* Al0.9Si0.1O0.34N0.8/gallium nitride: r2SCAN with hybrid band edges (remark: a learned potential made the glass; this method missed its lab check) hole barrier -0.407 eV
* Fm-3m copper(111) deposited on Pnma LaAsTe(101): r2SCAN+rVV10 with HSE06 band edges (remark: this method failed a lab check: a barrier's change between two metals on one substrate) hole barrier 0.28 eV
* AlGaN2(10-10) covered by ruthenium: r2SCAN with HSE06 band edges (remark: this method failed its lab check) hole barrier 2.00 eV
* Ti0.9Zn0.1O1.9/gallium nitride: r2SCAN with hybrid band edges (remark: a learned potential made the glass; this method missed its lab check) hole barrier 0.93 eV
* I41md NbAs(001) on R3m GeTe(11-20): r2SCAN+rVV10 with HSE06 band edges (remark: this method failed a lab check: a barrier's change between two metals on one substrate) hole barrier -0.04 eV
* P4/mmm iron platinum (100) deposited on Pm-3m Sr3BiN(110): r2SCAN+rVV10 with HSE06 band edges (remark: this method failed a lab check: a barrier's change between two metals on one substrate) hole barrier -0.04 eV
* amorphous SiO2 on 3C-SiC(001): r2SCAN with hybrid band edges (remark: a learned potential made the glass; this method failed its lab check) hole barrier 4.36 eV, photoemission threshold 5.75 eV [observed: the interface of SiO2 with SiC (3C): valence band offset = 2.9 eV (SiC's edge is the higher)]
* amorphous Sc0.9Ti0.1O1.55 on GaN: r2SCAN with hybrid band edges (remark: a learned potential made the glass; this method missed its lab check) hole barrier 0.943 eV